Simulation summary

Fe5CoGa2 (Pbam) | r²SCAN | stiffness coefficient c44: 119 GPa | stiffness coefficient c55: 121 GPa | stiffness coefficient c66: 32.3 GPa
SrSc4Zn5 (P4/mmm) | r²SCAN | stiffness coefficient c11: 97.9 GPa | stiffness coefficient c12: 52.0 GPa | stiffness coefficient c13: 47.8 GPa | stiffness coefficient c33: 110 GPa | stiffness coefficient c44: 52.8 GPa | stiffness coefficient c66: 65.5 GPa
CaPdSi (P21/c) | r²SCAN | stiffness coefficient c46: 6.6 GPa
La6N5F (C2/m) | r²SCAN | stiffness coefficient c44: 66.4 GPa | stiffness coefficient c55: 67.5 GPa | stiffness coefficient c66: 61.6 GPa | stiffness coefficient c15: -7.2 GPa | stiffness coefficient c25: 8.0 GPa | stiffness coefficient c35: 0.5 GPa